* AgGaSO (C2): GGA-PBEsol (remark: doubtful: a label or description may not fit the structure that was computed) reflectance (589 nm) 23.17 %, n at 589 nm 2.818, imaginary refractive index (589 nm) 0.307, n at 193 nm 2.246, imaginary refractive index (193 nm) 1.441
* NaGaTe2 (P-4m2), on the lattice of AgGaTe2: mBEEF reflectance (589 nm) 22.83 %, n at 589 nm 2.759, imaginary refractive index (589 nm) 0.414, n at 193 nm 2.164, imaginary refractive index (193 nm) 1.900
* YAsTe (Pnma): GGA-PBEsol (remark: doubtful) reflectance (589 nm) 33.05 %, imaginary refractive index (589 nm) 1.525
* Ti5MoSi2 (P-4m2): r²SCAN reflectance (589 nm) 58.07 %, n at 589 nm 3.057, imaginary refractive index (589 nm) 3.564, n at 193 nm 1.733, imaginary refractive index (193 nm) 2.097
* Nb3Ta5 (P4/mmm): GGA-PBEsol (remark: doubtful) reflectance (589 nm) 46.80 %
* UNi2Si2 (I4/mmm): GGA-PBEsol reflectance (589 nm) 51.13 %, n at 589 nm 2.952, imaginary refractive index (589 nm) 2.923, n at 193 nm 2.351, imaginary refractive index (193 nm) 2.411
* ZrPoTe (P6_3mc): TM reflectance (589 nm) 28.76 %, n at 589 nm 2.595, imaginary refractive index (589 nm) 1.284, n at 193 nm 1.660, imaginary refractive index (193 nm) 1.647
* Sn4PbZnSe6 (C2/m): GGA-PBEsol reflectance (589 nm) 60.08 %, n at 589 nm 4.947, imaginary refractive index (589 nm) 3.769, n at 193 nm 1.258, imaginary refractive index (193 nm) 1.670
* Ni2In (Cmcm), ε_[100] = +1.5%, uniaxial: r²SCAN reflectance (589 nm) 55.95 %, n at 589 nm 1.863, imaginary refractive index (589 nm) 2.953, n at 193 nm 1.352, imaginary refractive index (193 nm) 2.265
* CrW3C2N2 (P-6m2): r²SCAN reflectance (589 nm) 59.72 %, n at 589 nm 3.394, n at 193 nm 2.174
* orthorhombic MgSiN2 (Pna2_1), at 2 GPa: HSE06+BSE reflectance (589 nm) 13.11 %, n at 589 nm 2.135
* Ca2GeSe4 (Cmmm): mBJ reflectance (589 nm) 20.61 %, n at 589 nm 2.577, imaginary refractive index (589 nm) 0.434, n at 193 nm 2.115, imaginary refractive index (193 nm) 2.252
* TiMo2S2Se4 (P3m1): rev-vdW-DF2 reflectance (589 nm) 44.16 %, n at 589 nm 4.495, imaginary refractive index (589 nm) 1.415, n at 193 nm 1.203, imaginary refractive index (193 nm) 1.907
* Pd4Ge (P4/nbm): r²SCAN reflectance (589 nm) 58.08 %, n at 589 nm 2.209, imaginary refractive index (589 nm) 3.284, n at 193 nm 1.262, imaginary refractive index (193 nm) 1.585
* TaTi3C2Ge2 (Pmm2), ε_[001] = +1.6%, uniaxial: LAK reflectance (589 nm) 46.23 %, n at 589 nm 3.484, imaginary refractive index (589 nm) 2.410, n at 193 nm 1.596, imaginary refractive index (193 nm) 2.411
* Hf4C2AsS (P-6m2): GGA-PBEsol reflectance (589 nm) 41.93 %, n at 589 nm 2.922, imaginary refractive index (589 nm) 2.178, n at 193 nm 2.224, imaginary refractive index (193 nm) 1.907
* cotunnite HfO2 (Pnma), +2% strain along the [010] axis, no transverse cell relaxation: G0W0+BSE reflectance (589 nm) 15.98 %, n at 589 nm 2.332 [expt.: unstrained HfO2 (phase not stated): refractive index 1.95 (infrared)]
* Ag2AuCu5 (Amm2), at 5 GPa: r²SCAN reflectance (589 nm) 77.25 %, n at 589 nm 0.881, imaginary refractive index (589 nm) 3.456, n at 193 nm 1.093, imaginary refractive index (193 nm) 1.465
* CaHgGe (P6_3mc): SCAN reflectance (589 nm) 61.96 %, n at 589 nm 4.907, imaginary refractive index (589 nm) 4.087, n at 193 nm 0.952, imaginary refractive index (193 nm) 1.853
* BaLa2PdO5 (P4/mbm): mTASK reflectance (589 nm) 13.88 %, n at 589 nm 2.188, imaginary refractive index (589 nm) 0.000, n at 193 nm 2.224, imaginary refractive index (193 nm) 1.226
* Cs2Eu2PAs (P4mm): MGGAC reflectance (589 nm) 18.75 %, n at 589 nm 2.508, imaginary refractive index (589 nm) 0.201, n at 193 nm 1.155, imaginary refractive index (193 nm) 1.252
* Ba2ZrGeO6 (P4/mmm): G0W0+BSE reflectance (589 nm) 12.38 %, n at 589 nm 2.086
* Ba3In2O6 (I4/mmm), -2.4% (001) biaxial strain, out-of-plane dimension fixed: SCAN0 (remark: doubtful) reflectance (589 nm) 10.03 %
* TiSnPtSe6 (P3m1), ε_[1-100] = -1%, uniaxial: rev-vdW-DF2 reflectance (589 nm) 45.83 %, n at 589 nm 3.504, imaginary refractive index (589 nm) 2.364, n at 193 nm 1.355, imaginary refractive index (193 nm) 2.118
* Hf2Fe2Ir2TlGa (P-4m2): r²SCAN reflectance (589 nm) 53.36 %, n at 589 nm 4.371, imaginary refractive index (589 nm) 2.939, n at 193 nm 1.828, imaginary refractive index (193 nm) 2.385
* In3PAsSb (Pm), ε_[100] = -2.4%, uniaxial: GGA-PBEsol reflectance (589 nm) 40.57 %, n at 589 nm 3.915, n at 193 nm 0.884, imaginary refractive index (193 nm) 2.244
* L12 TiAl3 (Pm-3m), biaxial ε∥ = -0.75%, (001) plane: GGA-PBEsol reflectance (589 nm) 51.16 %, n at 589 nm 3.248, imaginary refractive index (589 nm) 2.925, n at 193 nm 0.758, imaginary refractive index (193 nm) 3.122
* SbTeSe3 (P2_1/m), at 4.5 GPa: r2SCAN+D4 reflectance (589 nm) 53.47 %, n at 589 nm 4.546, imaginary refractive index (589 nm) 2.885, n at 193 nm 0.962, imaginary refractive index (193 nm) 1.766
* α-Ta2C (P-3m1), shear strain of +2.25% between the [1-100] and [0001] directions: GGA-PBEsol reflectance (589 nm) 47.34 %, n at 589 nm 3.408, imaginary refractive index (589 nm) 2.541, n at 193 nm 2.151, imaginary refractive index (193 nm) 2.067
* NiCoAl4 (P3m1): r²SCAN reflectance (589 nm) 64.33 %, n at 589 nm 2.484, imaginary refractive index (589 nm) 3.964, n at 193 nm 0.785, imaginary refractive index (193 nm) 2.340
* AgVS2 (P6_3/mmc): GGA-PBEsol reflectance (589 nm) 44.17 %, n at 589 nm 2.476, imaginary refractive index (589 nm) 2.379, n at 193 nm 1.156, imaginary refractive index (193 nm) 1.806
* 1T-TiSe2, ε_[1-100] = +1.5%, uniaxial: rev-vdW-DF2 reflectance (589 nm) 30.36 %, n at 589 nm 2.362, imaginary refractive index (589 nm) 1.505, n at 193 nm 0.901, imaginary refractive index (193 nm) 1.386 [expt.: unstrained TiSe2 (P-3m1): refractive index 5.92]